First-principles data

Q: What does r2SCAN+U give for Na2AlCrO4 (P2/m)?
A: The electron density-of-states effective mass is 2.2 m_0, the effective DOS Nc (T = 300 K) is 8.4e+19 cm⁻³, the energy separation to the next conduction band of the same spin is 0.42 eV, the mh is 4.0 m_0, the hole DOS effective mass is 5.4 m_0 and the effective density of states for holes at T = 300 K is 3.1e+20 cm⁻³.